Calculated properties

According to HSEsol, a neutral nitrogen-site vacancy (V_N) in spinel silicon nitride (28-atom supercell) (remark: doubtful) has a total magnetization of the cell of 0.028 Bohr magnetons and a largest on-site spin moment of 0.001 Bohr magnetons.
According to MS2, a carbon-for-nitrogen substitution (C_N) in germanium nitride (I-43d) (1 of 16 replaced) has a total magnetization of the cell of 1 Bohr magnetons and a largest on-site spin moment of 0.246 Bohr magnetons.
At the RPBE level, In substituting for Hf in Ba2HfZrO6 (P4/mmm) (1 in 4) (remark: doubtful) shows a total magnetization of the cell of 0.019 Bohr magnetons and a largest on-site spin moment of 0.001 Bohr magnetons.
At the GGA-PBE level, Pb substituting for Bi in a sheet of BiOBr (1 in 8) shows a total magnetization of the cell of 1 Bohr magnetons and a largest on-site spin moment of 0.237 Bohr magnetons.
At the r²SCAN+rVV10 level, neutral hydrogen in an interstitial position (H_i) in 2H-molybdenum diselenide (24-atom supercell) (remark: doubtful) shows a total magnetization of the cell of 0.312 Bohr magnetons and a largest on-site spin moment of 0.079 Bohr magnetons.
According to GGA-PBE, a silicon-for-phosphorus substitution (Si_P) in K2Pb2PSb (P3m1) (1 of 4 replaced) (remark: doubtful) has a total magnetization of the cell of 0.321 Bohr magnetons and a largest on-site spin moment of 0.052 Bohr magnetons.
At the GGA-PBE level, a neutral nitrogen-site vacancy (V_N) (next to 3 In and 3 Sc) in ScInAlN3 (P3m1) (24-atom supercell) shows a total magnetization of the cell of 0.981 Bohr magnetons and a largest on-site spin moment of 0.119 Bohr magnetons.
According to revPBE+D3(BJ), a nitrogen-for-oxygen substitution (N_O) (4-fold site) in cadmium metastannate (R32) (doped with 16.7% nitrogen) has a total magnetization of the cell of 1 Bohr magnetons and a largest on-site spin moment of 0.554 Bohr magnetons.
At the GGA-PBEsol level, a neutral potassium-site vacancy (V_K) (next to 8 K) in cubic potassium antimonide (Fm-3m) (32-atom supercell) shows a total magnetization of the cell of 0.995 Bohr magnetons and a largest on-site spin moment of 0.043 Bohr magnetons.
According to r²SCAN, an antimony-for-tin substitution (Sb_Sn) in TiSnS3Se (P3m1) (1 of 4 replaced) (remark: doubtful: the moment doesn't fit the electron count, so bands are partly filled on this k-mesh) has a total magnetization of the cell of 0.573 Bohr magnetons and a largest on-site spin moment of 0.082 Bohr magnetons.
According to GGA-PBEsol, Cu substituting for Zn in ScZnAlO4 (R3m) (under -3% of biaxial strain in the (0001) plane (on the ordered crystal's own axes), 1 in 4) has a total magnetization of the cell of 1 Bohr magnetons and a largest on-site spin moment of 0.560 Bohr magnetons.
According to GGA-PBE, a vanadium-for-titanium substitution in titanium orthosilicate (I41md) (doped with 16.7% vanadium) has a total magnetization of the cell of 0.999 Bohr magnetons and a largest on-site spin moment of 0.977 Bohr magnetons.
According to LDA, As substituting for Se in VSe2 (P-3m1) (1 in 18) (remark: doubtful) has a total magnetization of the cell of 0.337 Bohr magnetons.
According to GGA-PBE, a tungsten-for-tantalum substitution (W_Ta) (site 1 of 2) in LuScTa2O8 (P2) (1 of 4 replaced) has a total magnetization of the cell of 1 Bohr magnetons and a largest on-site spin moment of 0.826 Bohr magnetons.
At the GGA-PBE level, N substituting for O (site 2 of 3) in Ta2O5 (Cmmm) (20% N) (remark: doubtful: the moment doesn't fit the electron count, so bands are partly filled on this k-mesh) shows a total magnetization of the cell of 0.889 Bohr magnetons and a largest on-site spin moment of 0.447 Bohr magnetons.
At the r²SCAN+D3(BJ) level, a cadmium-for-gallium substitution (Cd_Ga) in hexagonal gallium(II) sulfide ((0001)-oriented, in-plane biaxial strain of -2.25%, 1 of 16 sites doped) (remark: doubtful: the moment doesn't fit the electron count, so bands are partly filled on this k-mesh) shows a total magnetization of the cell of 0.587 Bohr magnetons and a largest on-site spin moment of 0.065 Bohr magnetons.
According to HSE06, a silicon-for-boron substitution (Si_B) in B2PN (P-4m2) (doped with 6.25% silicon) (remark: doubtful) has a total magnetization of the cell of 0.000 Bohr magnetons and a largest on-site spin moment of 0.000 Bohr magnetons.
At the GGA-PBEsol level, a silver-for-cadmium substitution (Ag_Cd) (site 3 of 4) in MgCd4ZnS6 (P3m1) (1 of 16 replaced) (remark: doubtful: the moment doesn't fit the electron count, so bands are partly filled on this k-mesh) shows a total magnetization of the cell of 0.547 Bohr magnetons and a largest on-site spin moment of 0.108 Bohr magnetons.
According to PBEsol+U, Si substituting for P in PAsO4 (Pnma) (1 in 8) has a total magnetization of the cell of 1 Bohr magnetons and a largest on-site spin moment of 0.628 Bohr magnetons.
At the GGA-PBE level, a neutral Cr vacancy in ZnCr2O4 (Fd-3m) (28-atom cell) (remark: not the ground state) shows a total magnetization of the cell of 18 Bohr magnetons and a largest on-site spin moment of 3.015 Bohr magnetons.
At the GGA-PBEsol level, Sr substituting for La in hexagonal La2O3 (P-3m1) (16.7% Sr) (remark: doubtful) shows a total magnetization of the cell of 1 Bohr magnetons.
According to r²SCAN+D4, an iodine-for-selenium substitution (I_Se) in InGa3SeS3 (P3m1) (1 of 4 replaced) (remark: doubtful) has a total magnetization of the cell of 1 Bohr magnetons.
At the WC level, a neutral indium-site vacancy (V_In) in ScInN2 (Pmmn) (32-atom supercell) (remark: doubtful: the moment doesn't fit the electron count, so bands are partly filled on this k-mesh) shows a total magnetization of the cell of 1.75 Bohr magnetons and a largest on-site spin moment of 0.149 Bohr magnetons.
At the PBE+D3 level, an arsenic-for-sulfur substitution (As_S) (7-fold site) in K6ZnS4 (P63mc) (doped with 12.5% arsenic) shows a total magnetization of the cell of 1 Bohr magnetons and a largest on-site spin moment of 0.306 Bohr magnetons.